First-principles data

monoclinic ZrNb3Si4 (Pm, no. 6) was studied in revTPSS (remark: doubtful: it includes the strain energy of another functional's geometry), where its E_f equals -0.8 eV/atom.

tetragonal TiRuIrAl (P4mm, no. 99) (+3.6% biaxial strain parallel to (110), zero out-of-plane strain) was studied in DFT (r2SCAN), where its strain energy per atom equals 55.42 meV atom⁻¹ and its average in-plane stress (tensile positive) equals 16.77 GPa.